lead monosulfide in I4mm, No. 107 was studied in PBE, where its density equals 6.42 g/cm³ and its cohesive energy equals 3.36 eV/atom. In the lab, PbS (Fm-3m) shows a density of 7.5 g/cm³ (300 K) and a cohesive energy of 570 kJ/mol (heats of formation).
Within PBEsol, SmMgSn₂ in P4/mmm, No. 123 is found to have an energy to lift an f electron into the empty bands, in the Hubbard-I limit of 5.7 eV.